DFT results

carbon (Fd-3m, #227), Mg_C-N_C, charge 0, spin 1/2, about Cs symmetry, nucleus: C with 4 C at 1.52 to 1.55 Å, 2.29 Å from the atom with the most spin / r2SCAN on HSE06 geometries (remark: in a test radical the isotropic part was over 25% off the all-electron value) / isotropic ¹³C hyperfine coupling constant 32.4 MHz / ¹³C anisotropic hyperfine parameter b (A∥ = a + 2b) 5.32 MHz
4H-silicon carbide, Mg_Si-Ti_Si, 4H polytype, charge 0, spin 1, on the quasi-cubic site of Si and the quasi-cubic site of Si, about C1 symmetry, nucleus: C with 3 Si at 1.84 to 1.87 Å and 1 Mg at 2.14 Å, 3.5 Å from the atom with the most spin / HSE06 hybrid DFT (remark: the ground state is unsure) / isotropic ¹³C hyperfine coupling constant 19.2 MHz / ¹³C anisotropic hyperfine parameter b (A∥ = a + 2b) 22.1 MHz / spin density integrated over the atom's Voronoi cell 0.468 electrons / PAW-sphere s spin population of the atom 0.014 electrons / atomic p spin population ρp (PAW sphere) 0.252 electrons